Calculated properties

compound; space group; system; functional; remark; result
Ir35Si65 (amorphous); -; rapidly cooled from the liquid state; LDA on PBEsol geometries; a learned potential made the glass; D(EF) 0.26 states/(eV atom)
yttrium-doped In2O3 (Ia-3) with [Y_In] = 1.9×10²¹ cm⁻³ (6.25% of that sublattice); -; periodic neutral impurity centers of point group 2, first coordination shell of 6 O, pristine r2SCAN lattice vectors, non-SOC calculation; HSE06 on r2SCAN geometries; "not checked against measurements; another form is close in energy, and other methods may prefer it"; "shift of the lowest VBM sublevel (doped − undoped) -0.111 eV; share of the valence-band-edge spectral weight in the lowest split level 14 %; doping-induced shift of the second-lowest VBM-derived level -0.013 eV; second-lowest-sublevel spectral weight of the split valence band edge Ev 78 %"
dissociative attachment process e + GeHF2 → F + GeHF⁻ in the gas phase; -; -; ωB97M-V//ωB97X-D3(BJ); not checked against measurements; 0 K thermochemical limit for the reaction 2.87 eV
loss of one H atom from adsorbed CH2OH to the Pt(111) surface, leaving HCHO* and H*; -; -; optB88-vdW//rev-vdW-DF2; the same calculation in rev-vdW-DF2 missed its lab check; forward activation barrier from the adsorbed reactant 0.80 eV
dissociation of adsorbed AlH(CH3)F into adsorbed AlH(CH3) and F on the Al/Rh-terminated RhAl(110) surface; -; -; rev-vdW-DF2; "this method missed its lab check; the saddle has no imaginary mode on a rigid slab"; "forward activation barrier from the adsorbed reactant 0.98 eV; energy of the activated complex relative to the reactant in the gas phase -1.74 eV"
the reaction AlH2(N(CH3)2)* → AlH(N(CH3)2)* + H* on Mo(110); -; -; rev-vdW-DF2; "this method puts whole depositions too far uphill; a bond is so stretched that an adsorbate may be little more than its pieces"; energy of reaction with all species adsorbed separately -0.21 eV
Si; -; pair made of N on a lattice site and C at an interstitial site, charge state -1, C1 symmetry; RPBE at r2SCAN's lattice; -; "mean bond length d_N–Si from the defect N to its 3 nearest Si atoms (64-atom host supercell, 1×1×1 k-mesh) 1.783 Å; mean bond length d_C–Si from the defect C to its 4 nearest Si atoms (64-atom host supercell, 1×1×1 k-mesh) 1.984 Å"
a-Ta2O5 (4.7 OH/nm²); -; reaction HfCl4 → HfCl3* + Cl*, supercell area of 1.27 nm²; ωB97M-V//r2SCAN+rVV10; "not checked against measurements; one patch of a glass that a learned potential made; the slab has a lower form"; reaction energy from the separated reactants to the adsorbed products -2.30 eV
bare (0001) face of ruthenium; -; "reaction Hf(OiPr)4 → C12H27HfO4* + H* (by C-H scission; Hf(OiPr)4 = tetraisopropoxohafnium) at a full inhibitor layer of butanethiol (bound by BuSH → C4H9S* + ½ H2; 5.7 per nm²), cell footprint 1.57 nm², gas pressure set to 10 Pa"; transition-state theory on optB88-vdW//r2SCAN+rVV10; "not checked against measurements; from a constrained structure, not a true saddle; the final products' energy is unknown; the inhibitors move aside, over an unknown barrier; with estimated vibrations"; "log10 of the net rate per site in s⁻¹ at 150 °C, for this reaction in the absence of competing ones -37.8; log10 of the net rate per site in s⁻¹ at 250 °C, for this reaction in the absence of competing ones -31.5; log10 of the net rate per site in s⁻¹ at 350 °C, for this reaction in the absence of competing ones -27.1"
Hf0.5Zr0.5O2 (Pca2₁) doped with Ti at 6.25% of the cation sublattice; -; epitaxial constraint: polar phase (111), biaxial strain +3%, orientation of lowest energy for this phase, 1 SQS, Hf15Zr15Ti2O64; r2SCAN+rVV10; -; "mean Ti charge state from Bader partitioning, positive for electron loss 2.36 e; mean Hf charge state from Bader partitioning, positive for electron loss 2.73 e; mean Zr charge state from Bader partitioning, positive for electron loss 2.69 e; mean O charge state from Bader partitioning, positive for electron loss -1.34 e"
antiparallel HfS2/H-MoTe2 heterobilayer with AbA BaC stacking (HfS2 on top); -; bottom-up stacking notation, uppercase anions, strained into a commensurate 1×1 cell; HSE06 on r2SCAN+rVV10 geometries; not checked against measurements; "VBM at K relative to the vacuum level above -5.298 eV; VBM weight on layer 1 from the bottom 100 %; VBM weight on layer 2 from the bottom 0.00 %; vacuum-aligned CBM at M (top-side vacuum reference) -5.007 eV; contribution of layer 1 from the bottom to the conduction band minimum 1 %; contribution of layer 2 from the bottom to the conduction band minimum 99 %"
rutile TiO2; -; C at an interstitial site; r²SCAN; this charge state isn't settled; "d_min(C–O), q = +4 1.29 Å; d_min(C–O), q = +3 1.29 Å; d_min(C–O), q = 0 1.38 Å"
trigonal HfCu2P2 (hafnium copper phosphide); No. 164; r2SCAN-optimized geometry; LAK; -; ⟨vF⟩ 6.15 ×10⁵ m/s
one Nb atom on free-standing pristine monolayer 1H-MoS2; -; -; r2SCAN+rVV10; "not checked against measurements; a trap on the path costs more to leave; assumes that the spin changes freely"; ΔE‡ for passage through the sheet, relative to the landing site 2.19 eV
(101) surface of α-cristobalite SiO2 with 4.9 fluorine atoms per square nanometer; -; "etch step (*O)SiF3 + HF(g) + HF(g) → *OH + HF(g) + SiF4(g) (HF breaking the last Si-O back bond, with a second HF as the proton's relay; once the site has reacted with 2 HF), in-plane cell area of 1.63 nm²"; HSE06-D3(BJ)//r2SCAN+rVV10 with a CCSD(T) cluster correction; not checked against measurements; "energy of the separated products relative to the separated reactants -0.04 eV; reaction energy from separated reactants to adsorbed products -0.63 eV; total desorption energy of the two gaseous products 0.60 eV"
cubic GaN (gallium nitride); No. 216; (110) antiphase boundary, translated along the interface relative to the ideal geometry; PBEsol on r2SCAN geometries; not checked against measurements; planar fault energy 3329 mJ/m²
amorphous InGaZnO4 (a-InGaZnO4); -; "In atom (bonded to 6 O; 3.77 Å from the defect) at an O vacancy (charge +2; the missing O was bonded to 2 Ga and 1 Zn; nearest metals Ga at 1.6 Å, Zn at 1.9 Å, Zn at 2.5 Å, Ga at 2.8 Å and Zn at 3.1 Å)"; r²SCAN; "such values missed their lab check, which had only other elements; a learned potential made the glass; includes a lasting rearrangement of the glass"; "¹¹⁵In quadrupolar coupling constant C_Q -222 MHz; ηQ 0.56"
gaseous AlH(iPr)⁺; -; singlet, cation of: hydrido(isopropyl)aluminium; ωB97X-D3(BJ); -; "Hirshfeld charge of the aluminum atom 0.96 e; q_Hirshfeld(terminal H on central Al) -0.06 e; net charge on the isopropyl ligand from Hirshfeld population analysis 0.10 e"
amorphous In-Ga-O with In:Ga = 3:1; -; "Ga atom (bonded to 4 O; 1.90 Å from the defect) at an O vacancy (charge 0; the missing O was bonded to 1 In and 2 Ga; nearest metals Ga at 1.6 Å, Ga at 1.9 Å, In at 2.0 Å, Ga at 3.2 Å and In at 3.2 Å)"; LAK on r2SCAN geometries; "such values missed their lab check; a learned potential made the glass"; nuclear quadrupole coupling constant C_Q of ⁷¹Ga -27.8 MHz
CsCl-type RuAl(110) / about 10 Å of melt-quenched Ta3SiN2 / CsCl-type RuAl(110) junction; -; ground state among 3 small samples only, first-named layer at the bottom, close-packed rows parallel across the stack; r2SCAN + Landauer transport; "this method missed its lab check on sharp joins of pure metals; a learned potential made the glass; it has moments that may be an artifact"; "ASR (area-specific resistance) 4.16 fΩ m²; mean electron reflectance 85.0 %; G/A (Landauer) 0.2041 ×10¹⁵ S/m²"
NiCl2(10-14) with one added NiCl2 unit; -; reaction Ni* + 2 Cl* + 2 CO(g) → NiCl2(CO)2(g) at the added Ni atom (originally bonded to 4 Cl), cell area 1.44 nm²; HSE06-D3(BJ)//r2SCAN+rVV10; not checked against measurements; net reaction energy per atom removed 0.03 eV
polar o-phase (Pca21) HfO2 (001) film with 6 layers of metal ions and vacuum on both sides; -; P ∥ c, 1×2 supercell of area 52 Å², 2 OH⁻/H⁺ adsorbate pairs on the +/− polar faces, 2 Lu on Hf sites plus 1 V_O, dopants in the first cation layer at the + face; r2SCAN+rVV10; "not checked against measurements; includes a lasting rearrangement of the host"; "⟨ECoN⟩ of Lu 5.15; mean Lu–ligand bond length 2.178 Å; average atoms-in-molecules (AIM) charge on lutetium 2.12 e; shortest interatomic distance d(Lu–Lu) 3.39 Å; nearest oxygen vacancy–lutetium distance 2.49 Å; mean per-bond change in bond vector at large distances from the dopants 0.01 Å"
reaction NiCl2(g) + H2(g) → Ni(s) + 2 HCl(g); -; -; ωB97M-V with measured sublimation enthalpies; this method missed its lab check; heat of reaction at 298 K (ΔH) -1.25 eV
gas-phase dissociative ionization e⁻ + AlMe2(StBu) → AlMe2 + StBu⁺ (rearranged) + 2 e⁻; -; -; B2GP-PLYP-D3(BJ)//ωB97X-D3(BJ); not checked against measurements; 0 K thermochemical limit for the reaction 10.30 eV
the reaction CH4* → CH3* + H* on Ir(111); -; -; optB88-vdW//rev-vdW-DF2; the same calculation in rev-vdW-DF2 missed its lab check; "forward activation barrier from the adsorbed reactant 0.69 eV; energy of the activated complex relative to the reactant in the gas phase 0.51 eV"
gaseous SiBr(NMe2)3; -; name: bromotris(dimethylamino)silane; ωB97M-V without VV10//ωB97X-D3(BJ); not checked against measurements; orientationally averaged static electronic polarizability 21.7 Å³
amorphous In-Ga-Zn oxide (In:Ga:Zn = 2:1:2); -; "Zn atom (bonded to 5 O; 3.77 Å from the defect) at interstitial H (charge +1; as a hydroxyl; nearest metals In at 2.5 Å, Ga at 2.7 Å, In at 2.7 Å, In at 2.9 Å and Ga at 2.9 Å)"; HSE06 on r2SCAN geometries; "such values missed their lab check; a learned potential made the glass"; ⁶⁷Zn quadrupolar coupling constant C_Q 26.7 MHz
substitutional F at the Si site 2.1 Å below the Sc-terminated ScSi(010) surface; -; axes c < a < b, F relaxes off the site; r2SCAN+rVV10 on rescaled rev-vdW-DF2 geometries; the same calculation in rev-vdW-DF2 missed its lab check on pure metals; "energy to replace one silicon atom with fluorine, referred to gaseous HF less half a molecule of H2 and to solid silicon 0.00 eV; energy of the impurity at this site relative to the same kind of site 5.4 Å deep (negative means more stable here) -0.17 eV"
gaseous RuI; -; name: ruthenium monoiodide; ωB97M-V without VV10//ωB97X-D3(BJ); not checked against measurements; orientationally averaged static electronic polarizability 15.7 Å³
MnP-type PdSn; -; lattice constants ordered as b < a < c; r2SCAN + Boltzmann transport with electron-phonon scattering; this method missed its lab check on Hall coefficients for a constant mean free path; "normal Hall coefficient at 295 K (low field along a, negative for n-type conduction) -0.622 ×10⁻¹⁰ m³/C; ordinary RH at 295 K (H ∥ b, low-field limit, negative if electron-like) -4.03 ×10⁻¹⁰ m³/C; low-field ordinary Hall coeff. (295 K, B ∥ c, n-type negative) -0.404 ×10⁻¹⁰ m³/C; ordinary ⟨RH⟩ (295 K, B → 0, orientation average) -1.68 ×10⁻¹⁰ m³/C; 295 K Hall mobility calculated from directional means (phonon scattering only) 14 cm² V⁻¹ s⁻¹"
gaseous Rh(NH2)⁺; -; quartet, cation of: amidorhodium; ωB97X-D3(BJ); -; r(Rh-N) 1.928 Å
hydroxylated m-ZrO2(-111), OH_br density = 4.5 nm⁻² (br = bridging); -; reaction O-H* + Hf(NMe2)4 → O-Hf(NMe2)3* + HNMe2 (first ligand exchange), surface supercell of 1.33 nm²; HSE06-D3(BJ)//r2SCAN+rVV10; r2SCAN+rVV10 missed its lab check on barriers; "forward reaction barrier from the adsorbed state 0.23 eV; saddle-point energy relative to the separated reactants -2.95 eV; barrier for the back reaction of the adsorbed products 0.76 eV; ΔE‡_overall, largest rise from any state to a subsequent one, desorption step included 0.55 eV"